Calculated properties

Crystal & Symmetry & Functional & Normalized first moment of the occupied Br 4p projected density of states about the VBM [eV] \\
\hline
K4GaBr7 & C2 & r2SCAN+rVV10 & -1.26 \\